Compound; Symmetry; Method; Remark; Result
cubic Cu3NbSe2S2; F-43m; r²SCAN+rVV10; -; net magnetic moment 0.00 μB/atom
orthorhombic LiAuTe; Cmcm; DD-r²SCANH with spin-orbit coupling; -; calculated band gap 2.04 eV
rhombohedral Sb2TeSe2; R-3m; HSE06; -; calculated band gap 0.79 eV
rhombohedral InPb2Bi; R-3m; r2SCAN; -; formation energy 0.08 eV/atom
Ag2IF·H2O; P21; r2SCAN; -; electronic permittivity by r2SCAN 4.56
monoclinic In4Se5; Pm; r2SCAN; -; net magnetic moment 0.00 μB/atom
monoclinic KAuTe2; C2/m; r²SCAN+rVV10; -; "density 5.65 g/cm³; cohesive energy 2.97 eV/atom; states at Fermi level 0.147 per eV per atom"
RbVTeO6; P1; r2SCAN; -; volume 13.9 Å³/atom
hexagonal perovskite Ba5Nb4O15; -; r2SCAN; without LO-TO splitting; highest zone-center phonon frequency 849 cm-1
monoclinic Sr3Mn4Hg2P6; C2/m; r²SCAN+rVV10; -; mean electron effective mass 0.38 m_e
tetragonal BaAcTl2; P4/mmm; r2SCAN; -; volume 37.0 Å³/atom
CaNiCu3Al; Amm2; r2SCAN; -; "density 5.83 g/cm³; energy above competing phases 59 meV/atom; cohesive energy 3.91 eV/atom; states at Fermi level 0.48 per eV per atom"
orthorhombic Li3NbOCl5; Cmmm; derived from perturbation theory for the dielectric response (r²SCAN); -; "largest principal refractive index 2.06; largest principal Born charge of Nb 10.24 e"
cubic Li7Rh; Fm-3m; linear response in PBEsol; -; electron-phonon coupling λ 0.38
tetragonal TiRh5Ir4; P4/mmm; r2SCAN; -; formation energy -0.31 eV/atom
tetragonal LiLuO2; I4_1/amd; PBE; -; net magnetic moment 0.00 μB/atom